We ran r²SCAN on normal O site near the interface of an amorphous HfO2 film on amorphous InGaZnO4 (6.5 Å into the amorphous InGaZnO4 from interface 2, total charge +1, reaction: O-H → H on another O, sought towards the channel's middle) (remark: one path at one site in one model; not checked against measurements) and found that its forward barrier is 0.39 eV, its reverse barrier is 0.77 eV and its reaction energy (final less initial state) is -0.38 eV.

When an O atom (bonded to 1 In, 1 Ga and 1 Zn; 3.50 Å from the defect) at an O vacancy holding two H (charge 0; as two H on metals; the missing O was bonded to 2 In and 2 Zn; nearest metals In at 2.2 Å, In at 2.2 Å, Zn at 2.6 Å, Zn at 3.1 Å and In at 3.7 Å) in amorphous oxide with a metal composition of In:Ga:Zn = 2:1:2 is calculated with r²SCAN (remark: such values missed their lab check; a learned potential made the glass), the quadrupole coupling C_Q of ¹⁷O is 4.12 MHz and the field-gradient asymmetry η is 0.39.

We ran GGA-PBEsol on Si-doped wurtzite ZnO with Si on 2.08% of cation sites and charge-compensating vacancies on 2.08% of cation sites (σ = 0, single SQS configuration, Zn46SiO48) (remark: the same calculation in r2SCAN+rVV10 missed its lab check) and found that its optical permittivity perpendicular to c is 5.08 and its optical permittivity along c is 5.17.

We ran r2SCAN-D4//ωB97X-D3(BJ) (ωB97X-V for some structures) on the bimolecular gas-phase exchange MoF6 + AlI3 → MoF5I + AlFI2 (remark: not checked against measurements) and found that its transition-state enthalpy at 298 K (relative to the separated reactants, singlet path, step 1 of 2) is -21.5 kJ/mol.